Calculated properties

Hg2SeTe(11-20) surface in P3m1, No. 156, 6.9 Å thick film; GGA-PBE; ionization potential 5.4 eV